{"formula": "germanium (100)-(2×1) surface with one OH group and one hydrogen atom per dimer and the groups lined up on one side of the row", "case": "band of the twist of CH2 bonded to C and N (mixed with the wag of CH2 bonded to C and N; the higher in wavenumber of 2 such; one mode per cell) at the reacting site after the step O-H* + Hf(NEtMe)4 → O-Hf(NEtMe)3* + HNEtMe, 1.3 nm² cell", "xc": "DFT (PBEsol)", "remark": "not checked against measurements; the product may have lower forms", "IR intensity per cell from the dynamic dipole normal to the surface [km/mol]": 6.8}
{"formula": "amorphous SiO2 with a surface OH density of 4.1 nm⁻²", "case": "band of the bend of OH bonded to Si (mixed with the Si-O stretch of OH bonded to Si; motion of the slab's own bonds; the lower in wavenumber of 2 such; one mode per cell) at the reacting site before the step O-H* + SiPh(OMe)3 → O-SiPh(OMe)2* + MeOH, 1.5 nm² cell", "xc": "DFT (PBEsol)", "remark": "not checked against measurements; one small patch, and a learned potential made the glass; less sure, as it couples to atoms that were held; rough, from few k-points", "in-plane IR intensity per cell (x + y) [km/mol]": 380}
{"formula": "(110)-oriented silicon with hydrogen surface termination outside the reaction site", "case": "band of the bend of SiH bonded to three Si (2 modes per cell) at the reacting site after the step SiH3* → SiH* + H2(g) (at two bonded surface atoms (Ge-SiH3 and Ge-H)), 1.3 nm² cell", "xc": "rev-vdW-DF2", "remark": "not checked against measurements; the product may have lower forms", "IR intensity per cell from the dynamic dipole normal to the surface [km/mol]": 1.5}
{"formula": "hydroxylated m-HfO2(-111) (2.3 terminal OH and 2.3 μ-OH per nm²)", "case": "band of the antisymmetric Hf-O stretch of O bonded to three Hf (mixed with the antisymmetric Hf-O stretch of O bonded to two Hf; one mode per cell) at the reacting site after the step O-H* + O-HfCl3* → (O)2HfCl2* + HCl (earlier: HfCl4 binds at O-H and loses Cl as HCl), 1.3 nm² cell", "xc": "rev-vdW-DF2", "remark": "not checked against measurements; the product may have lower forms; less sure, as it couples to atoms that were held", "IR intensity per cell from the dynamic dipole normal to the surface [km/mol]": 13}
{"formula": "fluorinated MgO(111), with 13.1 bridging F per nm²", "case": "band of the antisymmetric Mg-F stretch of F bonded to three Mg (mixed with the motion of the slab's own bonds; 15 modes per cell), 0.9 nm² cell", "xc": "rev-vdW-DF2", "remark": "not checked against measurements", "IR intensity per cell from the dynamic dipole normal to the surface [km/mol]": 0.0}
{"formula": "β-Si3N4(0001) with 6.0 NH2/nm² and 6.0 NH/nm²", "case": "band of the antisymmetric N-H stretch of hydrogen-bonded NH2 bonded to Si (one mode per cell) at the reacting site before the step N-MoF5* + N2H4 → N-MoF4(NHNH2)* + HF (earlier: MoF6 binds at N-H and loses F as HF; one surface proton had also moved), 1.5 nm² cell", "xc": "DFT (PBEsol)", "remark": "not checked against measurements; rough, from few k-points", "in-plane IR intensity per cell (x + y) [km/mol]": 73}
{"formula": "OH-terminated α-Al2O3(0001) with 15.3 bridging OH nm⁻²", "case": "band of the O-H stretch of OH bonded to two Al (one mode per cell) at the reacting site after the step O-H* + O-MoF5* → (O)2MoF4* + HF (earlier: MoF6 binds at O-H and loses F as HF), 1.4 nm² cell", "xc": "rev-vdW-DF2", "remark": "not checked against measurements; the product may have lower forms", "IR intensity per cell from the dynamic dipole normal to the surface [km/mol]": 15}
{"formula": "uncovered (0001) face of ruthenium", "case": "band of the rock of CH3 bonded to N (the highest in wavenumber of 3 such; one mode per cell) at the reacting site before the step NMe2* + H* → HNMe2 (earlier: HNMe2 dissociates at a bond to H), 1.0 nm² cell", "xc": "r2SCAN+rVV10", "remark": "not checked against measurements", "IR intensity per cell from the dynamic dipole normal to the surface [km/mol]": 5.7}